* ZrSiO4 [I41/amd], Al on Si's site next to P on Si's site, charge +1, spin 1/2, about Cs symmetry, nucleus: P with 4 O at 1.54 Å, part of the defect, 5.24 Å from the atom with the most spin: HSE06 hybrid DFT (remark: the isotropic part lacks core polarization) eigenvalue of A(³¹P) closest to zero -0.25 MHz, middle principal phosphorus-31 HFC value by magnitude -0.28 MHz, largest-magnitude eigenvalue of A(³¹P) 0.37 MHz